Computed values

With HSE06 on r²SCAN geometries, we obtain for an O vacancy (charge +1; the missing O was bonded to 2 In and 1 Ga; nearest metals In at 2.1 Å, Ga at 2.5 Å, In at 2.6 Å, Zn at 3.1 Å and In at 4.0 Å) in amorphous indium gallium zinc oxide with an atomic ratio of In:Ga:Zn = 1:1:2 (remark: not checked against measurements; a learned potential made the glass; this form is never the stable one in HSE06) a standard deviation of the whole ESR pattern from In, Ga and H hyperfine splittings of 536.6 mT, a standard deviation of the whole ESR pattern from In, Ga and H hyperfine splittings (without the nucleus that adds most) of 20.2 mT and a participation ratio of the spin (as a share of a cell of about 160 atoms) of 0.031. Calculations on an O vacancy (charge +1; the missing O was bonded to 1 In and 3 Zn; nearest metals In at 1.9 Å, Zn at 2.2 Å, Zn at 2.5 Å, Zn at 2.5 Å and In at 3.3 Å) in amorphous indium zinc oxide with an atomic In:Zn ratio of 1:3 with HSE06 on r²SCAN geometries (remark: not checked against measurements; a learned potential made the glass; it may ionize in a larger cell; this form is never the stable one in HSE06) yield a standard deviation of the whole ESR pattern from In, Ga and H hyperfine splittings of 349.6 mT, a standard deviation of the whole ESR pattern from In, Ga and H hyperfine splittings (without the nucleus that adds most) of 41.4 mT and a participation ratio of the spin (as a share of a cell of about 150 atoms) of 0.055.